First-principles data

| Compound | Case | Functional | Remark | Result |
|---|---|---|---|---|
| a shorted capacitor of wurtzite Al0.67Sc0.33N (0001) between Mo(110) electrodes | 8 cation planes thick, ordered alloy with zigzag chains of the rarer cation, bcc Mo strained to fit the film, abrupt single-domain model, with Nb in place of the metal of the electrode's first plane at its top interface | RPBE on r2SCAN+rVV10 geometries | not checked against measurements | change in mean electron barrier of both interfaces on polarization reversal (Pup − P_down) 0.12 eV; net energy change on reversing the polarization from down to up 0.37 J/m^2 |
| a shorted capacitor of polar (Pca21) Hf0.5Zr0.5O2 (001) between Ti-ended TiN(111) electrodes | 8 cation planes thick, ordered alloy, rock-salt TiN strained to fit the film, single domain, polarization counted from cubic fluorite, with Al in place of all the outermost cations and 1/2 O removed for each outermost cation at its top interface | TASK on r2SCAN+rVV10 geometries | not checked against measurements; an interface reacted | change in mean electron barrier of both interfaces on polarization reversal (Pup − P_down) -0.24 eV |